Computed values

DFT-r2SCAN gives Au$_{\mathrm{Zn}}$ in sphalerite (zinc(II) sulfide) (net spin 1 μB at charge 0 and 0 μB at charge -1) (remark: such barriers missed their lab check, and real ones can be far lower) a Marcus capture barrier (hole capture at charge -1) of 0.22 eV.
DFT-r2SCAN predicts that a (111)-oriented surface of cubic Ni$_3$Si (trinickel silicide) (Pm$\bar{3}$m, cubic) (L12 structure, 16.0 Å slab, relaxed in the 1×1 cell, cut between atomic planes 2.00 Å apart, with Ni and Si outermost on both sides) (remark: r2SCAN probably overstates the clean faces' magnetism) has a work function of 5.04 eV.
Experimentally, SiC (6H, P63mc) has a defect level above the valence band of 0.4 eV (for Be, acceptor, first level, thermal ionisation) and a defect level above the valence band of 0.6 eV (for Be, acceptor, deep Be centres with adjacent C vacancy). HISS predicts that Be on Si's site in 3C-SiC (F-43m) (net spin 2 μB at charge 0 and 1 μB at charge -1) (remark: the spin is unsure; this method missed its lab check) has a transition level above valence band (0/-1) of 0.66 eV and a transition level below conduction band (0/-1) of 2.09 eV.
transition-state theory with Eckart tunneling on r²SCAN-D4//ωB97X-D3(BJ) predicts that the gas-phase proton-transfer reaction SiHCl$_3$ + HBr → SiHBrCl$_2$ + HCl (remark: the same calculation in ωB97M-V missed its lab check on rates) has a log10 of the rate constant in cm³ molecule⁻¹ s⁻¹ (100 °C, high-pressure limit) of -32.6, a log10 of the rate constant in cm³ molecule⁻¹ s⁻¹ (200 °C, high-pressure limit) of -28.4, a log10 of the rate constant in cm³ molecule⁻¹ s⁻¹ (300 °C, high-pressure limit) of -25.6 and a log10 of the rate constant in cm³ molecule⁻¹ s⁻¹ (400 °C, high-pressure limit) of -23.6.
ωB97M-V/SMD//B3LYP-D4 predicts that the aqueous cleavage of the Si-Si bond of Si(SiH3)3-SiH3 (a cluster model of silicon) by water (helped by NH3) (3 further explicit waters, etchant at 1 mol/L, associative path) (remark: this method missed its lab check) has a gas-phase electronic part of the Gibbs energy barrier at 25 °C of 98.1 kJ/mol, a continuum solvation part of the Gibbs energy barrier at 25 °C of -47.7 kJ/mol, a zero-point part of the Gibbs energy barrier at 25 °C of 6.2 kJ/mol, a thermal enthalpy part of the Gibbs energy barrier at 25 °C of -0.6 kJ/mol and an entropic (-TΔS) part of the Gibbs energy barrier at 25 °C of 54.4 kJ/mol.
RPBE//rev-vdW-DF2 predicts that the reaction Al(N(CH3)2)(dmap)* → Al(dmap)* + N(CH3)2* on Al-terminated Ni2Al3(10-11) (dmap: 1-dimethylamino-2-propoxide) has an activation barrier from the adsorbed reactant of 0.92 eV.
LAK on r²SCAN geometries predicts that a Ga atom (bonded to 4 O; 2.66 Å from the defect) at an O vacancy holding two H (charge 0; as two H on metals; the missing O was bonded to 1 Ga and 3 Zn; nearest metals Zn at 1.6 Å, Ga at 2.0 Å, Zn at 2.2 Å, Zn at 2.3 Å and Ga at 3.3 Å) in amorphous ternary oxide containing gallium and zinc in a mole ratio of 1 to 5 (remark: such values missed their lab check; a learned potential made the glass) has a quadrupole coupling C_Q of ⁷¹Ga of 14.7 MHz.
TASK on r²SCAN geometries predicts that Hf-substituted cubic SrTiO$_3$ (Pm-3m) ([Hf] = 1.0×10²¹ cm⁻³, 6.25% of Ti sites) (periodic array of neutral dopants, at the undoped r2SCAN lattice, no spin-orbit coupling) (remark: not checked against measurements; forms that distort the whole host were lower) has a dopant scattering potential for electrons (rms matrix element times cell volume, between states 0.80 Å⁻¹ apart and 0.09 eV from the band edge) of 76 eV Å³.